The point defect Co_{Ti} in rutile titanium dioxide (space group #136) (charge -1, spin 2, about D2h symmetry, nucleus: O with 3 Ti at 1.94 to 1.99 Å, 4.5 Å from the atom with the most spin, mean of 2 alike) was studied in HSE06 (remark: the ground state is unsure), where its principal ¹⁷O hyperfine value (smallest in size) equals -0.14 MHz, its principal ¹⁷O hyperfine value (middle in size) equals -0.21 MHz, its principal ¹⁷O hyperfine value (largest in size) equals -0.85 MHz and its core-polarization part of the isotropic ¹⁷O hyperfine coupling equals 0.07 MHz. He trapped at a vacancy of Mo in Mo3Si (space group Pm-3n) (He next to 2 Mo and 4 Si, including the vacancy's formation, He taken from He gas, removed Mo referred to the pure element) was studied in r²SCAN (remark: not checked against measurements), where its solution energy (without zero-point energy) equals 3.67 eV and its solution energy (with zero-point energy) equals 3.76 eV. The reaction Ge-H* + SiH2Cl2 → Ge-Cl* + SiH3Cl (ligand's swap with surface hydrogen) on Ge(100)-(2×1):H, one H per surface dimer atom (surface supercell of 1.28 nm²) was studied in RPBE//r2SCAN+rVV10 (remark: not checked against measurements), where its adsorption energy before reaction (negative if bound) equals 0.26 eV, its reaction energy (from the separated reactants to the separated products) equals 0.16 eV, its reaction energy (from the separated reactants to the adsorbed products, before desorption) equals 0.30 eV and its desorption energy of the gaseous product equals -0.14 eV. Within r2SCAN-D4/SMD//B3LYP-D4 with no outer waters, the aqueous conversion of [Sn(C6H4O7)(H2O)]²⁻ (distorted seesaw, singlet, ligand bound by 1 alcohol O and 2 carboxyl O) to [Sn(C6H5O7)(OH)]²⁻ (seesaw, singlet, ligand bound by 1 alcohol OH and 2 carboxyl O, protonated at coordinated alcohol O) (balanced by liquid water; ligand, in any protonation state: citrate) (remark: not checked against measurements) is found to have a standard Gibbs energy change at 25 °C of 22.1 kJ/mol. the aqueous conversion of [TiCl5(H2O)]²⁻ (octahedral, doublet) to [TiCl5]²⁻ (trigonal bipyramidal, doublet) (any H2O consumed or released counted as liquid water) was studied in LC-ωPBE-D3(BJ)/SMD//B3LYP-D4 with no outer waters (remark: not checked against measurements), where its standard Gibbs energy change at 25 °C equals 11.0 kJ/mol. Co_Al at the Σ7 (321)[-111] STGB in CsCl-type RuAl (GB solute coverage = 1.0 atoms nm⁻²) was studied in PBEsol + Landauer transport (remark: the same calculation in r2SCAN missed its lab check on pure metals' clean boundaries; what a magnetic solute adds depends strongly on the functional; may not be converged), where its specific resistance of one spin channel alone (spin up) equals 2.02 fΩ m² and its specific resistance of one spin channel alone (spin down) equals 2.06 fΩ m². Within rev-vdW-DF2, the band of the Hf-O stretch of O bonded to C and Hf (mixed with the Hf-C stretch of CH3 bonded to Hf; one mode per cell) at the reacting site after the step O-H* + Hf(MeCp)2Me(OMe) → O-Hf(MeCp)Me(OMe)* + MeCpH on α-cristobalite SiO2(101) with 4.9 single silanols per nm² (1.6 nm² cell) (remark: the product may have lower forms) is found to have a mean length of the stretching bonds of 1.959 Å. an N dangling-bond site backed by two Si with F added, close to the Si3N4/polar-Al0.25Ga0.75N interfaces (4.6 Å deep in a-Si3N4 on N-face Al0.25Ga0.75N (000-1), interface 2) was studied in HISS (remark: one site in one model; the site was built around H, so may be tight; a lower structure may be missing; the passivant doesn't stay bonded at the defect; the defect moves or rebonds away from this site; not checked against measurements), where its binding energy (positive if bound) relative to a free F atom (charge -1 before and after) equals 2.11 eV, its binding energy (positive if bound) relative to a free F atom (Fermi level at mid-gap of Al0.25Ga0.75N) equals 2.11 eV and its binding energy (positive if bound) relative to a free F atom (Fermi level at the CBM of Al0.25Ga0.75N) equals 3.26 eV. the gas-phase reaction B(CH3)(OH)2 + H2O → B(OH)3 + CH4 was studied in transition-state theory with Eckart tunneling on ωB97M-V//ωB97X-D3(BJ) (remark: this method missed its lab check on rates), where its log10 of the rate constant in cm³ molecule⁻¹ s⁻¹ (100 °C, high-pressure limit) equals -34.0, its log10 of the rate constant in cm³ molecule⁻¹ s⁻¹ (200 °C, high-pressure limit) equals -29.8, its log10 of the rate constant in cm³ molecule⁻¹ s⁻¹ (300 °C, high-pressure limit) equals -26.9 and its log10 of the rate constant in cm³ molecule⁻¹ s⁻¹ (400 °C, high-pressure limit) equals -24.8. Within DD-PBE0 on HSE06 geometries, the point defect Na_{Al} in corundum (alumina) (charge -1, spin 1/2, about C1 symmetry, nucleus: Al with 6 O at 1.84 to 2.01 Å, 1.87 Å from the atom with the most spin) is found to have a quadrupole coupling eQVzz/h of ²⁷Al of -2.14 MHz and a net spin on the atom (in its Voronoi cell) of -0.004 electrons. Within r2SCAN+rVV10, a C atom (in C6H18N3Si; bonded to 3 H and N; 3.9 Å above the adsorbate-free surface's top heavy atom) of reacted SiH(NMe2)3 (split into C6H18N3Si (on Ta) and H (on Ta)) on pristine Ta(110) (0.81 nm⁻² coverage) (remark: other products may be lower) is found to have a shortest bond length C-H of 1.09 Å, a longest bond length C-H of 1.10 Å and a bond length C-N of 1.45 Å. a perovskite SrTiO3/SrZrO3 (110) superlattice (stacking 2/2, all stresses relaxed, Pc structure, pc axes a ≤ b, single-domain state at 0 K, cell shape and size fixed) was studied in r2SCAN+rVV10 with PBEsol's Born charges and ε∞ (remark: this method missed its lab check; the cell is polar, so this may be a frozen ferroelectric's response; omits the quantum motion that keeps real SrTiO3 non-polar), where its permittivity between fields of ±1 MV/cm (normal to the layers) equals 70.3, its polarization induced by 1 MV/cm (normal to the layers) equals 6.13 μC/cm² and its energy density stored at 1 MV/cm (normal to the layers) equals 3.04 J/cm³. Within HSE06 on r2SCAN geometries, an O atom (bonded to 1 In, 1 Ga and 1 Zn; to 1 In, 2 Ga and 1 Zn without the defect; 3.37 Å from the defect) at an O vacancy holding one H (charge +1; as H on metal; the missing O was bonded to 2 In and 2 Ga; nearest metals Ga at 1.9 Å, Ga at 2.2 Å, In at 2.4 Å, In at 2.4 Å and Zn at 3.5 Å) in a-In–Ga–Zn–O with cation ratio In:Ga:Zn = 2:3:1 (remark: such values missed their lab check; a learned potential made the glass) is found to have a quadrupole coupling C_Q of ¹⁷O of -4.00 MHz. An O atom (bonded to 2 Ga and 1 Zn; 3.74 Å from the defect) at an O vacancy (charge +2; the missing O was bonded to 3 Ga; nearest metals Ga at 1.8 Å, Ga at 2.4 Å, Ga at 2.6 Å, Ga at 2.9 Å and Ga at 3.3 Å) in amorphous Ga-Zn-O with Ga:Zn = 5:1 was studied in r²SCAN (remark: not checked against measurements; a learned potential made the glass; includes a lasting rearrangement of the glass; without the cell's charged background, about 0.2 eV higher per unit of positive charge; with the core hole its sign may differ), where its initial-state O 1s binding-energy shift (relative to its element's mean in the defect-free film) equals 0.31 eV and its initial-state O 1s binding-energy shift (relative to the same atom without the defect) equals 0.20 eV. Within r2SCAN with HSE06 band edges, Pb incorporated on the Ce sublattice in ceria (cerium dioxide) (remark: spin-orbit coupling matters here, and is left out; r2SCAN misplaces the host's 4f levels; the host's gap may be too narrow) is found to have a transition level above valence band (0/-2) of 2.09 eV and a transition level below conduction band (0/-2) of 1.54 eV. the Pt(C2H5)F5* fragmentation step giving PtF5* + C2H5* on an Pt(111) slab was studied in harmonic transition-state theory on optB88-vdW//rev-vdW-DF2 (remark: the same calculation in rev-vdW-DF2 missed its lab check on barriers; only an estimate, as no saddle converged), where its log10 of the forward rate constant in s⁻¹ (200 °C) equals -6.6, its log10 of the forward rate constant in s⁻¹ (300 °C) equals -3.3, its log10 of the forward rate constant in s⁻¹ (400 °C) equals -1.0 and its log10 of the backward rate constant in s⁻¹ (300 °C, per site at unit coverages) equals -2.1. An ordered monolayer of the carboxylic acid C7HF5O2 (R-COOH → RCOO* + ½ H2, R = pentafluorophenyl) on bare Ru(0001) (2.65 molecules per nm², 1 per cell) was studied in r2SCAN+rVV10 on rev-vdW-DF2 geometries (remark: not checked against measurements), where its reaction energy per molecule (from the uncoated surface and the gas, negative if favourable) equals -1.93 eV and its work function of the uncoated surface equals 5.17 eV. Within r2SCAN+rVV10, a surface Si atom (bonded to 3 Co and 3 Si, and to N of the adsorbate; 0.1 Å below the adsorbate-free surface's top heavy atom) beside intact adsorbed benzotriazole on (111)-oriented CoSi2 with a bare surface ending in the atomic planes Si, Co, Si (0.91 nm⁻² coverage) is found to have a shortest bond length Si-Co of 2.20 Å, a longest bond length Si-Co of 2.38 Å, a shortest bond length Si-Si of 2.48 Å, a longest bond length Si-Si of 2.59 Å and a bond length Si-N (to the adsorbate) of 1.86 Å. An O atom (neighbours Ga at 1.86 Å (which has 4 O), Ga at 1.89 Å (4 O), Ga at 2.00 Å (4 O); 2.58 Å from the defect) at an O vacancy holding one H (charge +1; as H on metal; the missing O was bonded to 2 Ga and 1 Zn; nearest metals Ga at 1.7 Å, Zn at 1.8 Å, Ga at 3.0 Å, Zn at 3.3 Å and Ga at 3.5 Å) in amorphous Ga-Zn-O with Ga:Zn = 2:1 was studied in r²SCAN (remark: not checked against measurements; a learned potential made the glass; without the cell's charged background, about 0.2 eV higher per unit of positive charge; with the core hole its sign may differ), where its initial-state O 1s binding-energy shift (relative to its element's mean in the defect-free film) equals 0.27 eV and its initial-state O 1s binding-energy shift (relative to the same atom without the defect) equals 0.27 eV. orthorhombic HfO2 (hafnium oxide) (space group #29) (polar orthorhombic cell, lattice parameters b < c < a, [100] uniaxial tension, remaining stresses fully relaxed) was studied in RPBE, where its true tensile stress (at 1% tensile strain) equals 2.08 GPa, its true tensile stress (at 1.38% tensile strain) equals 2.65 GPa, its true tensile stress (at 1.75% tensile strain) equals 3.00 GPa and its true tensile stress (at 2.1% tensile strain) equals 3.07 GPa. A Zn atom (bonded to 4 O; 3.95 Å from the defect) at an O vacancy holding one H (charge +1; as H on metal; the missing O was bonded to 3 In; nearest metals In at 2.1 Å, In at 2.2 Å, In at 2.6 Å, Ga at 2.7 Å and Ga at 3.2 Å) in a-In–Ga–Zn–O with cation ratio In:Ga:Zn = 2:1:3 was studied in r²SCAN (remark: such values missed their lab check; a learned potential made the glass), where its quadrupole coupling C_Q of ⁶⁷Zn equals 12.5 MHz and its field-gradient asymmetry η equals 0.36. Within HSE06 ΔSCF, an O atom (bonded to 3 Hf at 2.02 to 2.08 Å; 2.7 Å from the defect's centre; 3.5 Å into the amorphous HfO2 from the interface) at an O vacancy (charge +2; 5.3 Å into the amorphous HfO2 from the interface) in a stack of HfO2 on (001)-oriented Si (remark: atoms' shifts narrowly missed their lab check; one small model of the interface; includes a wider rearrangement of the stack; atoms move off their sites; the defect has rebonded away from its first site; not converged with the cell's size) is found to have a core-level O 1s binding-energy shift (relative to the same atom without the defect) of 0.84 eV. a 5-layer stack of InSe in AbbA BccB CaaC BccB AbbA stacking (sites labeled bottom to top, uppercase for anions and lowercase for cations) was studied in HSE06-D3(BJ) on r2SCAN+rVV10 geometries (remark: not checked against measurements), where its electrostatic potential step (vacuum above minus below) equals 0.0 mV and its out-of-plane 2D polarization (positive upward) equals 0.000 pC/m. Within RPBE//rev-vdW-DF2, BH2I* → BH2* + I* on Mo(111) (remark: not checked against measurements) is found to have a reaction energy (each species adsorbed separately) of -3.48 eV. The C_{Si}–C_{i} complex in 4H-silicon carbide (4H polytype, charge -1, spin 1/2, on the quasi-cubic site of Si, about Cs symmetry, nucleus: C with 3 C at 1.43 to 1.58 Å, part of the defect, 1.43 Å from the atom with the most spin) was studied in r2SCAN on HSE06 geometries (remark: in a test radical the isotropic part was over 25% off the all-electron value), where its isotropic ¹³C hyperfine coupling a equals -16.4 MHz and its axial ¹³C hyperfine coupling b (A∥ = a + 2b) equals -0.92 MHz. Si3Ge in the P-4m2 structure with 2.08% substitution of Si by Be (7.5×10²⁰ cm⁻³) (ordered alloy, charge-neutral dopants repeated periodically, Si_2Ge_2-coordinated site, cell at the pristine-host r2SCAN lattice, site symmetry mm2 (C2v), spin-orbit omitted) was studied in TASK on r2SCAN geometries (remark: the same calculation in HSE06 missed its lab check; another form is close in energy, and other methods may prefer it), where its optical effective mass (undoped host with as many holes in rigid bands) equals 0.344 m_e and its unscreened plasma energy (undoped host with as many holes in rigid bands) equals 2.46 eV. the aqueous oxidation of the Si-Sb bond of SiF3-SbH2 (a cluster model of antimony-doped silicon) by HO2⁻ (3 further explicit waters, etchant at 1 mol/L, multistep oxidation) was studied in PBE0-D3(BJ)/SMD//B3LYP-D4 (remark: this method missed its lab check), where its Gibbs energy barrier at 25 °C (largest rise from the reactants or any minimum reached first) equals 23.5 kJ/mol and its log10 of the Eyring rate per bond in s⁻¹ (25 °C, 1 mol/L of etchant) equals 8.7. Within RPBE on r2SCAN+rVV10 geometries, one Ta atom on free-standing pristine monolayer 1H-MoS2, at 2% biaxial tension (remark: not checked against measurements; a trap on the path costs more to leave) is found to have a barrier to pass through the sheet from where it lands of 0.78 eV. anatase-phase TiO2 with 1 Ti replaced by Dy and 1 O replaced by F in a cell of 16 formula units (lowest-energy config. found, stress σ = 0, s.g. P1, ideal anatase axes a ≤ b) was studied in LDA (remark: the same calculation in PBEsol on the r2SCAN+rVV10 structure missed its lab check; functionals give different space groups), where its optical permittivity along a equals 6.34, its optical permittivity along b equals 6.58 and its optical permittivity along c equals 5.96. An O atom (bonded to 3 In; 3.52 Å from the defect) at interstitial H (charge -1; as a hydroxyl; nearest metals Ga at 2.5 Å, In at 2.6 Å, Ga at 2.8 Å, In at 2.9 Å and Ga at 2.9 Å) in amorphous In-Ga-O with In:Ga = 1:2 was studied in r²SCAN (remark: such values missed their lab check; a learned potential made the glass; metals trap two of the electrons, and in HSE06 such forms are almost never as stable as charge +1; includes a lasting rearrangement of the glass; the sign means little, as η is near 1), where its quadrupole coupling C_Q of ¹⁷O equals 4.83 MHz and its field-gradient asymmetry η equals 0.92. gaseous ZnMe(NHtBu) (name: (tert-butylamido)(methyl)zinc) was studied in G0W0@ωB97X-D3(BJ)//ωB97X-D3(BJ) (remark: not checked against measurements), where its binding energy of occupied level 8 (counted from the highest, with levels of like energy grouped) equals 13.5 eV, its binding energy of occupied level 9 (counted from the highest, with levels of like energy grouped) equals 13.7 eV, its binding energy of occupied level 10 (counted from the highest, with levels of like energy grouped) equals 14.0 eV, its binding energy of occupied level 11 (counted from the highest, with levels of like energy grouped) equals 15.0 eV, its binding energy of occupied level 12 (counted from the highest, with levels of like energy grouped) equals 15.1 eV and its binding energy of occupied level 13 (counted from the highest, with levels of like energy grouped) equals 15.6 eV. Within optB88-vdW//rev-vdW-DF2, the reaction Zr(CH3NCH2)* → Zr* + CH3NCH2* on Al-terminated D023-ZrAl3(110) (remark: this method puts whole depositions too far uphill) is found to have a reaction energy (each species adsorbed separately) of 0.65 eV.